Calculated properties

Within r2SCAN, the (001) surface of TmNiSi<sub>2</sub> (Cmcm) (TmNiSi<sub>2</sub>-terminated, with TmNiSi<sub>2</sub> beneath) is found to have a surface energy per unit area of 1.5 J m-2.

The (100) surface of perovskite yttrium scandate (terminated by 2 O, with YO beneath) was studied in r2SCAN, where its surface energy per unit area equals 1.4 J m-2.

The (010) surface of wolframite-type scandium tantalate (P2/c) (terminated by 2 O, with Sc beneath) was studied in r2SCAN, where its surface energy per unit area equals 1.1 J m-2.

Within r2SCAN, the (02-21) surface of CuGeO3 (R-3) (ending in Cu over O (out of CuO2), O (out of GeO2), O (out of GeO), Ge (out of GeO), GeO (out of GeO2), O, CuO (out of CuO2), Cu, O, O and GeO) is found to have a surface energy per unit area of 0.9 J m-2.

Within r2SCAN, the (100) surface of Hf<sub>2</sub>CuSb<sub>3</sub> (P-4m2) (terminated by half a layer of HfSb<sub>2</sub>, with HfCuSb beneath) is found to have a surface energy per unit area of 1.2 J m-2.

Within r²SCAN+U, the (10-1) surface of double perovskite Ca<sub>2</sub>FeOsO<sub>6</sub> (terminated by half a layer of O, with half a layer of O, O, Ca<sub>2</sub>FeOs, O, 2 O, 2 O and O beneath) is found to have a surface energy per unit area of 1.4 J m-2.

Within r²SCAN+U, the (110) surface of rock-salt nickel(II) oxide (NiO-terminated, with NiO beneath) is found to have a surface energy per unit area of 2.3 J m-2.

Within r2SCAN, the (001) surface of HfTi<sub>5</sub>C<sub>5</sub> (C2/m) (terminated by half a layer of Ti, with TiC beneath) is found to have a surface energy per unit area of 2.6 J m-2.